compound; case; method; remark; result
fluorinated (-111) facet of m-ZrO2 carrying 18.0 F per square nanometre; "reaction Zr* + 4 F* + CH4(g) → Zr vacancy + ZrF3(CH3)(g) + HF(g) at a top Zr atom (originally bonded to 6 F; already out on the surface, 6.4 Å from its lattice site), in a rebuilt form of the surface, 1.33 nm² cell"; RPBE//r2SCAN+rVV10; "r2SCAN+rVV10 missed its lab check on which materials etch; the surface has many rebuilt forms, and lower ones may exist; the surface is metastable, as it has a lower form"; ΔE_rxn per atom removed (overall reaction) 3.22 eV
otherwise adsorbate-free Ge(001)-(2×1); "reaction SiH2Cl* → SiHCl* + H* (decomposition of an adsorbed fragment; the group's H moves to a surface Ge atom that is bonded to its site, and its Si atom bonds to a surface Ge atom that is bonded to its site) at neighbouring atoms of two dimers in one row (Ge-SiH2Cl and Ge-Cl), 2.56 nm² cell"; transition-state theory on RPBE//r2SCAN+rVV10; "r2SCAN+rVV10 missed its lab check on barriers; a state with two lone dangling bonds may have a lower, spin-polarized form; the reference surface relaxed to a lower form"; "log10[k(300 °C)/s⁻¹] 6.1; log10[k(400 °C)/s⁻¹] 7.1; log10[k(500 °C)/s⁻¹] 7.8"